Calculated properties

formula, system, theory, remark, stable charge state across the band gap of monolayer MoS2 [e]
interstitial H atom close to the interface of amorphous Al2O3 with single-layer MoS2, "amorphous Al2O3 layer, 0.4 Å away from interface 1, bonded to 1 oxygen when the charge is +1 and to 1 sulfur when it is -1", HSE06+D3(BJ), one site in one model; shallow levels aren't counted, 1
O dangling bond (backed by three Hf) with F in place of the O near the interface of amorphous HfO2 on monolayer MoS2, 1.5 Å from interface 2 on the amorphous HfO2 side, r2SCAN+rVV10, one site in one model; shallow levels aren't counted, 0.00
O dangling bond (backed by one Si) with added H near the interface of amorphous SiO2 on monolayer MoS2, 2.4 Å from interface 2 on the amorphous SiO2 side, HSE06+D3(BJ), one site in one model; shallow levels aren't counted; a lower structure may be missing, 0.00